First-principles data

[mBEEF] W₂Ti in No. 227, neutral Ti_W center, supercell of 24 atoms, under titanium-rich conditions (remark: doubtful: it includes the strain energy of another functional's geometry): formation energy = 0.1 eV
[r2SCAN] V₃Ta₄ in No. 191, neutral Va_Ta center (15-fold site), supercell of 28 atoms, under vanadium-rich conditions: formation energy = 4.7 eV